Calculated properties

We ran r2SCAN on monoclinic Y₄AgSeS₂ [P2/m] and found that its color coordinate L* is 74, its redness (a*) is -3, its CIELAB yellow-blue coordinate b* is 11 and its C* (CIELAB color) is 11. When hexagonal Hf₂Mn₃Al [P6₃/mmc] is calculated with r2SCAN, the mean Bader charge on hafnium atoms is 1.11 e, the mean Bader charge on manganese atoms is -0.76 e and the mean Bader charge on aluminum atoms is 0.05 e. We ran r2SCAN on monoclinic Sc₅Zn [C2/m] and found that its ΔEf is -0.08 eV atom⁻¹. When MgGa3Sn [Pmmn] is calculated with r2SCAN, the R at λ = 450 nm is 83 %, the R at λ = 550 nm is 81 %, the R at λ = 633 nm is 78 % and the R at λ = 650 nm is 78 %. When orthorhombic MoPt₂Ge₃ [Pmc2₁] is calculated with r2SCAN, the theoretical Eg is 0.00 eV. When rhombohedral In₃CrCl₆ [R3̄c] is calculated with r2SCAN+U+rVV10, the E_hull is 52 meV/atom and the calculated density is 3.65 g/cm³. When Y6Ru5Rh [Immm] is calculated with r2SCAN, the color coordinate L* is 72, the redness (a*) is 3, the CIELAB yellow-blue coordinate b* is 9 and the C* (CIELAB color) is 10. We ran r2SCAN+rVV10 on monoclinic C₉H₁₂N₂O₅ [P2₁] and found that its mh* along b is 7.5 m_e, its hole mass mh at 28 degrees from [101̄] is 11 m_e and its hole mass mh at 19 degrees from [101] is 38 m_e. We ran r2SCAN on rhombohedral KTl₃(CO₃)₄ [R32] and found that its energy width ΔE of the hyperbolic window is 0.00 eV and its average imaginary part of the interband relative permittivity (800–2500 nm) is 2.5. We ran r2SCAN on cubic IrPt₇ [Fm3̄m] and found that its color coordinate L* is 91, its redness (a*) is -1, its CIELAB yellow-blue coordinate b* is 3 and its C* (CIELAB color) is 3. We ran r2SCAN on orthorhombic BaCu [Pnma] and found that its R at λ = 450 nm is 44 %, its R at λ = 550 nm is 55 %, its R at λ = 633 nm is 57 % and its R at λ = 650 nm is 57 %. When orthorhombic Ti₈MoGa₂ [Immm] is calculated with r2SCAN, the ρλ along the worst axis is 86.4 ×10⁻¹⁶ Ω m². We ran r2SCAN on monoclinic V₈CrMn₂ [C2/m] and found that its magnetization M is 0.00 μ_B/atom. We ran r2SCAN on orthorhombic Sc₅TiZn₆ [Cmmm] (remark: metallic, and in good metals electrons carry most of the heat) and found that its B/G ratio is 1.82, its longitudinal sound velocity is 5.37 km/s, its shear wave velocity is 3.02 km/s, its average acoustic velocity is 3.36 km/s, its Debye temp. is 382 K and its amorphous limit of the lattice thermal conductivity is 0.93 W/m·K. When tetragonal BaNiIrGe₂ [I4̄m2] is calculated with r2SCAN, the interband imaginary permittivity ε″ at 0.5 eV is 37, the interband imaginary permittivity ε″ at 0.75 eV is 29, the interband imaginary permittivity ε″ at 1 eV is 21, the interband imaginary permittivity ε″ at 1.25 eV is 21, the interband imaginary permittivity ε″ at 1.5 eV is 18 and the interband imaginary permittivity ε″ at 2 eV is 14. When monoclinic Sc₂RhGa₂ [C2/m] is calculated with r2SCAN (remark: metallic, and in good metals electrons carry most of the heat), the B/G ratio is 3.28, the longitudinal sound velocity is 4.90 km/s, the shear wave velocity is 2.28 km/s, the average acoustic velocity is 2.57 km/s, the Debye temp. is 290 K and the amorphous limit of the lattice thermal conductivity is 0.76 W/m·K.